Nb5TiSi3 in R3, rhombohedral | GGA-PBEsol | formation energy: -0.11 eV per atom
C20H28F2O4 in P21/c | HSE06+D3(BJ) | formation energy: -0.33 eV per atom
Hg3BeS4 in P-43m, cubic | HSE06 hybrid DFT (remark: doubtful: two programs disagree under PBEsol) | formation energy: -0.40 eV per atom
NiCo5Al2 in I4/mmm, tetragonal | PET-OMat-S (machine-learned potential) | formation energy: -0.22 eV per atom
Fe3SiO in Cmcm, orthorhombic | GGA-PBEsol | formation energy: -0.45 eV per atom
CClP in I4mm, tetragonal | RPA@r²SCAN | formation energy: 0.69 eV per atom
LuPo in Fm-3m, cubic | r2SCAN meta-GGA (remark: doubtful) | formation energy: -0.82 eV per atom
Zr2LaMg3 in P4/mmm, tetragonal | mBEEF | formation energy: 0.04 eV per atom
Ru7Pt in P4/mmm | DFT-LDA (remark: doubtful: it includes the strain energy of another functional's geometry) | formation energy: 0.09 eV per atom
La3GdO in P4/mmm, tetragonal | HSE06 hybrid DFT | formation energy: -1.14 eV per atom
Pt4RhCo in Cmmm, orthorhombic | AM05 (remark: doubtful: it includes the strain energy of another functional's geometry) | formation energy: -0.04 eV per atom
Mo2NbW5 in Cmmm | optB88-vdW (remark: doubtful: it includes the strain energy of another functional's geometry) | formation energy: -0.02 eV per atom
Cd3Mg2S4Te in R3m, rhombohedral | DFT-LDA (remark: doubtful: it includes the strain energy of another functional's geometry) | formation energy: -0.87 eV per atom
Pt3RhCa2 in R-3m, rhombohedral | revTPSS (remark: doubtful: it includes the strain energy of another functional's geometry) | formation energy: -0.74 eV per atom
Ga3As2Sb in Immm | MACE-MPA-0 (machine-learned potential) | formation energy: -0.03 eV per atom
MgGaInO4 in R3m, rhombohedral | GGA-PBEsol | formation energy: -2.07 eV per atom
BaGe2 in I4/mmm | HSE06 hybrid DFT (remark: doubtful: it includes the strain energy of another functional's geometry) | formation energy: -0.28 eV per atom
In3AgZn2Ba6 in Immm, orthorhombic | HSE06 hybrid DFT | formation energy: -0.30 eV per atom
CO2 in C2/m, monoclinic | HSE06 hybrid DFT | formation energy: -0.80 eV per atom
InRu2Y3 in P4/mmm, tetragonal | GGA-PBEsol | formation energy: -0.39 eV per atom
Na2H4GaO4Cl in P4/nmm, tetragonal | AM05 (remark: doubtful: it includes the strain energy of another functional's geometry) | formation energy: -1.52 eV per atom
ZrNiLa2O6 in R-3, rhombohedral | HSE06 hybrid DFT (remark: not the ground state) | formation energy: -3.14 eV per atom
Rb2KI3Br6 in C2/m | PET-OMAD-S (machine-learned potential) | formation energy: -1.06 eV per atom
Ga2Ni5Mn in I4/mmm, tetragonal | DFT-LDA (remark: not the ground state; doubtful: it includes the strain energy of another functional's geometry) | formation energy: -0.18 eV per atom